Simulation summary

Within PBE+D3(BJ), S2Se2TaW (space group P-6m2) is found to have a DOS within ~0.2 eV of EF of 0.444 states/eV per atom. Within revTPSS, BaCaSi4 (space group P2/m) is found to have a DOS within ~0.2 eV of EF of 0.195 states/eV per atom.